First-principles data

compound; symmetry; system; theory; remark; ⁸⁷Sr quadrupolar coupling constant C_Q [MHz]; spin density integrated over the atom's Voronoi cell [electrons]
monoclinic hafnium oxide; P21/c, no. 14; complex formed by a Sr-for-Hf substitution and a W-for-Hf substitution, charge +1, spin 1/2, about C1 symmetry, nucleus: Sr with 7 O at 2.33 to 2.47 Å, part of the defect, 2.37 Å from the atom with the most spin; r²SCAN on HSE06 geometries; this charge is never the stable one; -69.8; 0.017